DFT results

the reaction CHCHCHCHCCHC* → CCHCHCHCCHC* + H* on Ru(10-11)
functional: optB88-vdW//rev-vdW-DF2
remark: not checked against measurements
reaction energy relative to isolated adsorbed species, without coadsorbate interactions: -0.57 eV

surface reaction Al(CH3)2Cl_ads → Al(CH3)2_ads + Cl_ads on single-crystal Mo(110)
functional: rev-vdW-DF2
remark: this method puts whole depositions too far uphill
reaction energy relative to isolated adsorbed species, without coadsorbate interactions: -0.43 eV